DFT results

We ran HSE06+D3 on tetragonal LiHgVO$_{4}$ (P$\bar{4}$2$_{1}$m) and found that its lattice thermal conductivity κ$_{a}$ at 300 K (Boltzmann transport, HSE06 hybrid functional) is 4.17 W/mK, its κ$_{L}$ along b at 300 K (BTE, HSE06) is 4.17 W/mK, its phonon thermal conductivity along c at 300 K from Boltzmann transport calculations with the HSE06 hybrid functional is 1.17 W/mK, its four-phonon scattering fraction for heat-carrying phonons at 300 K (BTE, HSE06) is 25.0 %, its lattice thermal conductivity along the most conductive direction at 300 K from the Boltzmann transport equation with HSE06 is 4.17 W/mK and its thermal-conductivity-weighted median phonon mean free path at 300 K from HSE06 BTE calculations is 15.3 nm.
We ran hybrid DFT (HSE06) on CuCr2O4 (I41/amd) (remark: without scattering by spins) and found that its lattice thermal conductivity κ$_{a}$ at 300 K (Boltzmann transport, HSE06 hybrid functional) is 7.66 W/mK, its κ$_{L}$ along b at 300 K (BTE, HSE06) is 7.66 W/mK, its phonon thermal conductivity along c at 300 K from Boltzmann transport calculations with the HSE06 hybrid functional is 6.05 W/mK, its isotopically pure mean κ$_{L}$ at 300 K (HSE06, BTE) is 7.16 W/mK and its lattice thermal conductivity along the most conductive direction at 300 K from the Boltzmann transport equation with HSE06 is 7.66 W/mK.
We ran hybrid DFT (HSE06) on β′-MoO3 (P21/c) and found that its lattice thermal conductivity κ$_{a}$ at 300 K (Boltzmann transport, HSE06 hybrid functional) is 7.51 W/mK, its κ$_{L}$ along b at 300 K (BTE, HSE06) is 3.07 W/mK, its phonon thermal conductivity along c at 300 K from Boltzmann transport calculations with the HSE06 hybrid functional is 3.71 W/mK, its thermal-conductivity-weighted median phonon mean free path at 300 K from HSE06 BTE calculations is 4.2 nm, its isotopically pure mean κ$_{L}$ at 300 K (HSE06, BTE) is 4.82 W/mK and its four-phonon scattering fraction for heat-carrying phonons at 300 K (BTE, HSE06) is 14.5 %.
We ran hybrid DFT (HSE06) on ilmenite-type MgGeO3 (R-3) and found that its lattice thermal conductivity κ$_{a}$ at 300 K (Boltzmann transport, HSE06 hybrid functional) is 17.60 W/mK, its κ$_{L}$ along b at 300 K (BTE, HSE06) is 17.60 W/mK, its phonon thermal conductivity along c at 300 K from Boltzmann transport calculations with the HSE06 hybrid functional is 13.68 W/mK, its thermal-conductivity-weighted median phonon mean free path at 300 K from HSE06 BTE calculations is 62.3 nm, its isotopically pure mean κ$_{L}$ at 300 K (HSE06, BTE) is 16.72 W/mK and its four-phonon scattering fraction for heat-carrying phonons at 300 K (BTE, HSE06) is 3.0 %.
We ran hybrid DFT (HSE06) on orthorhombic ScAlN$_{2}$ (Pmc2$_{1}$) and found that its lattice thermal conductivity κ$_{a}$ at 300 K (Boltzmann transport, HSE06 hybrid functional) is 61.50 W/mK, its κ$_{L}$ along b at 300 K (BTE, HSE06) is 40.25 W/mK, its phonon thermal conductivity along c at 300 K from Boltzmann transport calculations with the HSE06 hybrid functional is 58.61 W/mK, its thermal-conductivity-weighted median phonon mean free path at 300 K from HSE06 BTE calculations is 79.5 nm, its isotopically pure mean κ$_{L}$ at 300 K (HSE06, BTE) is 53.51 W/mK and its four-phonon scattering fraction for heat-carrying phonons at 300 K (BTE, HSE06) is 3.1 %.
When CaCu2O4 (I41/a) is calculated with hybrid DFT (HSE06), the lattice thermal conductivity κ$_{a}$ at 300 K (Boltzmann transport, HSE06 hybrid functional) is 12.79 W/mK, the κ$_{L}$ along b at 300 K (BTE, HSE06) is 12.79 W/mK, the phonon thermal conductivity along c at 300 K from Boltzmann transport calculations with the HSE06 hybrid functional is 18.65 W/mK, the thermal-conductivity-weighted median phonon mean free path at 300 K from HSE06 BTE calculations is 54.6 nm, the isotopically pure mean κ$_{L}$ at 300 K (HSE06, BTE) is 14.91 W/mK and the four-phonon scattering fraction for heat-carrying phonons at 300 K (BTE, HSE06) is 4.1 %.
We ran hybrid DFT (HSE06) on tetragonal In$_{2}$AlSb$_{3}$ (I$\bar{4}$m2) and found that its lattice thermal conductivity κ$_{a}$ at 300 K (Boltzmann transport, HSE06 hybrid functional) is 15.50 W/mK, its κ$_{L}$ along b at 300 K (BTE, HSE06) is 15.50 W/mK, its phonon thermal conductivity along c at 300 K from Boltzmann transport calculations with the HSE06 hybrid functional is 9.57 W/mK, its thermal-conductivity-weighted median phonon mean free path at 300 K from HSE06 BTE calculations is 320.8 nm, its isotopically pure mean κ$_{L}$ at 300 K (HSE06, BTE) is 13.61 W/mK and its four-phonon scattering fraction for heat-carrying phonons at 300 K (BTE, HSE06) is 16.1 %.
When tetragonal SnGeSi$_{2}$ (I$\bar{4}$2d) is calculated with hybrid DFT (HSE06), the lattice thermal conductivity κ$_{a}$ at 300 K (Boltzmann transport, HSE06 hybrid functional) is 59.17 W/mK, the κ$_{L}$ along b at 300 K (BTE, HSE06) is 59.17 W/mK, the phonon thermal conductivity along c at 300 K from Boltzmann transport calculations with the HSE06 hybrid functional is 52.85 W/mK, the thermal-conductivity-weighted median phonon mean free path at 300 K from HSE06 BTE calculations is 706.9 nm, the isotopically pure mean κ$_{L}$ at 300 K (HSE06, BTE) is 73.12 W/mK and the four-phonon scattering fraction for heat-carrying phonons at 300 K (BTE, HSE06) is 10.0 %.
We ran hybrid DFT (HSE06) on orthorhombic Ca$_{3}$AlAs$_{3}$ (Pnma) and found that its lattice thermal conductivity κ$_{a}$ at 300 K (Boltzmann transport, HSE06 hybrid functional) is 1.70 W/mK, its κ$_{L}$ along b at 300 K (BTE, HSE06) is 3.48 W/mK, its phonon thermal conductivity along c at 300 K from Boltzmann transport calculations with the HSE06 hybrid functional is 1.45 W/mK, its thermal-conductivity-weighted median phonon mean free path at 300 K from HSE06 BTE calculations is 14.9 nm, its isotopically pure mean κ$_{L}$ at 300 K (HSE06, BTE) is 2.23 W/mK and its four-phonon scattering fraction for heat-carrying phonons at 300 K (BTE, HSE06) is 6.4 %.
When orthorhombic SrGaO(BO$_{3}$) (Ccc2) is calculated with hybrid DFT (HSE06), the lattice thermal conductivity κ$_{a}$ at 300 K (Boltzmann transport, HSE06 hybrid functional) is 1.53 W/mK, the κ$_{L}$ along b at 300 K (BTE, HSE06) is 1.16 W/mK, the phonon thermal conductivity along c at 300 K from Boltzmann transport calculations with the HSE06 hybrid functional is 2.28 W/mK, the thermal-conductivity-weighted median phonon mean free path at 300 K from HSE06 BTE calculations is 10.1 nm, the isotopically pure mean κ$_{L}$ at 300 K (HSE06, BTE) is 1.67 W/mK and the four-phonon scattering fraction for heat-carrying phonons at 300 K (BTE, HSE06) is 26.2 %.
When α-Mg$_{2}$V$_{2}$O$_{7}$ is calculated with hybrid DFT (HSE06), the lattice thermal conductivity κ$_{a}$ at 300 K (Boltzmann transport, HSE06 hybrid functional) is 5.48 W/mK, the κ$_{L}$ along b at 300 K (BTE, HSE06) is 6.44 W/mK, the phonon thermal conductivity along c at 300 K from Boltzmann transport calculations with the HSE06 hybrid functional is 5.36 W/mK, the thermal-conductivity-weighted median phonon mean free path at 300 K from HSE06 BTE calculations is 39.5 nm, the isotopically pure mean κ$_{L}$ at 300 K (HSE06, BTE) is 5.85 W/mK and the four-phonon scattering fraction for heat-carrying phonons at 300 K (BTE, HSE06) is 3.6 %.
When orthorhombic PbZn$_{2}$SnN$_{4}$ (Pmn2$_{1}$) is calculated with hybrid DFT (HSE06), the lattice thermal conductivity κ$_{a}$ at 300 K (Boltzmann transport, HSE06 hybrid functional) is 34.83 W/mK, the κ$_{L}$ along b at 300 K (BTE, HSE06) is 27.29 W/mK, the phonon thermal conductivity along c at 300 K from Boltzmann transport calculations with the HSE06 hybrid functional is 31.67 W/mK, the thermal-conductivity-weighted median phonon mean free path at 300 K from HSE06 BTE calculations is 313.1 nm, the isotopically pure mean κ$_{L}$ at 300 K (HSE06, BTE) is 33.77 W/mK and the four-phonon scattering fraction for heat-carrying phonons at 300 K (BTE, HSE06) is 4.3 %.
When Gd3InO6 (R-3) is calculated with hybrid DFT (HSE06) (remark: without scattering by spins), the lattice thermal conductivity κ$_{a}$ at 300 K (Boltzmann transport, HSE06 hybrid functional) is 10.58 W/mK, the κ$_{L}$ along b at 300 K (BTE, HSE06) is 10.58 W/mK, the phonon thermal conductivity along c at 300 K from Boltzmann transport calculations with the HSE06 hybrid functional is 9.40 W/mK, the isotopically pure mean κ$_{L}$ at 300 K (HSE06, BTE) is 10.24 W/mK and the lattice thermal conductivity along the most conductive direction at 300 K from the Boltzmann transport equation with HSE06 is 10.58 W/mK.
We ran hybrid DFT (HSE06) on zinc-blende BeO and found that its lattice thermal conductivity κ$_{a}$ at 300 K (Boltzmann transport, HSE06 hybrid functional) is 468.40 W/mK, its κ$_{L}$ along b at 300 K (BTE, HSE06) is 468.40 W/mK, its phonon thermal conductivity along c at 300 K from Boltzmann transport calculations with the HSE06 hybrid functional is 468.40 W/mK, its thermal-conductivity-weighted median phonon mean free path at 300 K from HSE06 BTE calculations is 115.0 nm, its isotopically pure mean κ$_{L}$ at 300 K (HSE06, BTE) is 478.41 W/mK and its four-phonon scattering fraction for heat-carrying phonons at 300 K (BTE, HSE06) is 5.0 %. Measurements on BeO (bromellite, P63mc) find a thermal conductivity of 370 W/(m K) (in the basal plane). Measurements on BeO (wurtzite, P63mc) find a thermal conductivity of 250 W/(m K) (ceramic).
We ran hybrid DFT (HSE06) on monoclinic Na$_{2}$ZnPtO$_{4}$ (P2/m) and found that its lattice thermal conductivity κ$_{a}$ at 300 K (Boltzmann transport, HSE06 hybrid functional) is 6.23 W/mK, its κ$_{L}$ along b at 300 K (BTE, HSE06) is 15.16 W/mK, its phonon thermal conductivity along c at 300 K from Boltzmann transport calculations with the HSE06 hybrid functional is 4.44 W/mK, its thermal-conductivity-weighted median phonon mean free path at 300 K from HSE06 BTE calculations is 19.2 nm, its isotopically pure mean κ$_{L}$ at 300 K (HSE06, BTE) is 8.65 W/mK and its four-phonon scattering fraction for heat-carrying phonons at 300 K (BTE, HSE06) is 11.3 %.
We ran hybrid DFT (HSE06) on trigonal La$_{2}$SeS$_{2}$ (P$\bar{3}$m1) and found that its lattice thermal conductivity κ$_{a}$ at 300 K (Boltzmann transport, HSE06 hybrid functional) is 2.54 W/mK, its κ$_{L}$ along b at 300 K (BTE, HSE06) is 2.54 W/mK, its phonon thermal conductivity along c at 300 K from Boltzmann transport calculations with the HSE06 hybrid functional is 2.71 W/mK, its thermal-conductivity-weighted median phonon mean free path at 300 K from HSE06 BTE calculations is 16.7 nm, its isotopically pure mean κ$_{L}$ at 300 K (HSE06, BTE) is 2.61 W/mK and its relative weight of four-phonon processes in the scattering of heat-conducting phonons at 300 K with the HSE06 hybrid functional is 10 %.